DFT results

PbFCl-type CaBrF / rev-vdW-DF2 / mass density 3.84 g/cc / ΔE vs. competing phases -28 meV/atom
MoMn3N (Pm-3m) / DFT-r2SCAN / mass density 7.55 g/cc / atomization energy per atom 4.13 eV atom⁻¹ / D(E_F) 0.487 per eV per atom
Ni2TaTe3 (P2_1/m) / r²SCAN+rVV10 / mass density 8.28 g/cc / ΔE vs. competing phases 2 meV/atom / atomization energy per atom 4.66 eV atom⁻¹ / D(E_F) 0.38 per eV per atom
ClO2F3 (Pnma) / DFT-r2SCAN / mass density 2.44 g/cc / ΔE vs. competing phases 219 meV/atom / atomization energy per atom 1.84 eV atom⁻¹
AcSbTe (Pnma) / DFT-PBE / mass density 7.63 g/cc / ΔE vs. competing phases 18 meV/atom / atomization energy per atom 4.17 eV atom⁻¹
Pt3Br2Cl4 (Immm) / rev-vdW-DF2 / mass density 6.65 g/cc / ΔE vs. competing phases 72 meV/atom
CuRhTeSe3 (P2_1) / DFT-r2SCAN / mass density 7.33 g/cc / ΔE vs. competing phases 11 meV/atom / atomization energy per atom 3.52 eV atom⁻¹ / D(E_F) 0.26 per eV per atom
NaVWCl6 (P-31c) / r²SCAN+U+rVV10 / mass density 3.60 g/cc / ΔE vs. competing phases 34 meV/atom